Simulation summary

Measurements on Sr2TiO4 (I4/mmm) find a density of 4.7 g/cm³. r²SCAN predicts that Sr2TiO4 (Pbam, orthorhombic) has a density of 4.940 g/cm^3, an average nearest-neighbor distance of 2.115 angstrom, a unit-cell edge length a of 6.019 angstrom, a unit-cell parameter b of 9.858 angstrom, a lattice parameter c of 3.253 angstrom and an average of the 6 shortest interatomic distances from the Ti site of 2.033 angstrom.

r²SCAN gives LaGe2TaO8 (I-4, tetragonal) a density of 7.258 g/cm^3, an average nearest-neighbor distance of 1.845 angstrom, a unit-cell edge length a of 4.930 angstrom, a lattice parameter c of 11.16 angstrom and an average of the 8 shortest interatomic distances from the La site of 2.440 angstrom.

HSE06+D3 gives LaHI2 (R3m, rhombohedral) a density of 5.354 g/cm^3, an average nearest-neighbor distance of 2.843 angstrom, a unit-cell edge length a of 4.211 angstrom, a lattice parameter c of 23.86 angstrom and an average of the 6 shortest interatomic distances from the I site of 3.256 angstrom.

r²SCAN gives Ti2VCN2 (Imm2, orthorhombic) a density of 5.517 g/cm^3, an average nearest-neighbor distance of 2.077 angstrom, a unit-cell edge length a of 2.979 angstrom, a unit-cell parameter b of 4.214 angstrom, a lattice parameter c of 8.952 angstrom and an average of the 6 shortest interatomic distances from the V site of 2.105 angstrom.

r²SCAN gives In4P3N (Cm) a density of 5.126 g/cm^3, an average nearest-neighbor distance of 2.368 angstrom, a unit-cell edge length a of 14.86 angstrom, a unit-cell parameter b of 4.018 angstrom, a lattice parameter c of 6.941 angstrom and a conventional unit cell angle β of 117.8 deg.

When Cu2ZnSnS4 (tetragonal) is measured, the density is 4.55 g/cm³ (calculated from X-ray cell). r²SCAN gives Cu2ZnSnS4 (P-42c, tetragonal) a density of 4.601 g/cm^3, an average nearest-neighbor distance of 2.320 angstrom, a unit-cell edge length a of 5.414 angstrom, a lattice parameter c of 10.82 angstrom and a minimum distance from Sn to any other atom of 2.439 angstrom.

r²SCAN predicts that Hf2Au3Rh (P4mm, tetragonal) has a density of 16.37 g/cm^3, an average nearest-neighbor distance of 2.821 angstrom, a unit-cell edge length a of 3.505 angstrom, a lattice parameter c of 8.676 angstrom and an average of the 10 shortest interatomic distances from the Rh site of 2.849 angstrom.

r²SCAN predicts that Fe2PdPtNi4B4 (Amm2, orthorhombic) has a density of 9.868 g/cm^3, an average nearest-neighbor distance of 2.172 angstrom, a unit-cell edge length a of 4.400 angstrom, a unit-cell parameter b of 7.339 angstrom, a lattice parameter c of 7.204 angstrom and a mean Pd–neighbor distance (15 nearest neighbors) of 2.558 angstrom.

r²SCAN gives AgCu2Sn (I-4m2, tetragonal) a density of 9.374 g/cm^3, an average nearest-neighbor distance of 2.784 angstrom, a unit-cell edge length a of 3.937 angstrom, a lattice parameter c of 8.085 angstrom and an average of the 12 shortest interatomic distances from the Sn site of 2.809 angstrom.

HSE predicts that ScGa3InN5 (Imm2, orthorhombic) has a density of 6.982 g/cm^3, an average nearest-neighbor distance of 2.125 angstrom, a unit-cell edge length a of 3.079 angstrom, a unit-cell parameter b of 4.415 angstrom, a lattice parameter c of 15.36 angstrom and a mean Sc–neighbor distance (6 nearest neighbors) of 2.195 angstrom.

r²SCAN gives GaPd2Cu (Fm-3m, cubic) a density of 10.49 g/cm^3, an average nearest-neighbor distance of 2.611 angstrom, a unit-cell edge length a of 6.030 angstrom and an average of the 8 shortest interatomic distances from the Ga site of 2.611 angstrom.

r²SCAN gives BaZnSi2N4 (I-4) a density of 5.160 g/cm^3, an average nearest-neighbor distance of 1.925 angstrom, a unit-cell edge length a of 5.088 angstrom, a lattice parameter c of 7.828 angstrom and an average of the 4 shortest interatomic distances from the Ba site of 2.553 angstrom.